Ba6AuAs2 (space group C2/m) by r2SCAN+rVV10 -> shortest Ba–As bond length 3.20 Å, shortest Ba–Au bond length 3.26 Å
NiLaAs (space group I4_1md) by r2SCAN -> shortest Ni–As bond length 2.38 Å, shortest La–Ni bond length 3.13 Å
PbTl3Fr2 (space group C2/c) by r2SCAN -> shortest Tl–Pb bond length 3.20 Å, first-neighbor distance r(Tl–Tl) 3.24 Å, shortest Fr–Tl bond length 4.00 Å
SrAsH (space group R3m) by r2SCAN -> shortest As–H bond length 1.54 Å, shortest Sr–H bond length 2.76 Å
ordered Ta0.25Nb0.75W (space group Pmmm) by r2SCAN -> shortest Nb–W bond length 2.79 Å, shortest Ta–W bond length 2.80 Å
hafnium oxide (space group Pmn2_1) by r2SCAN -> shortest Hf–O bond length 2.06 Å
YSeO4Cl (space group C2/m) by r2SCAN -> shortest Se–O bond length 1.61 Å, shortest Y–O bond length 2.31 Å, shortest Y–Cl bond length 2.68 Å
VKBr4 (space group P-1) by r2SCAN+U+rVV10 -> shortest V–Br bond length 2.51 Å, shortest K–Br bond length 3.24 Å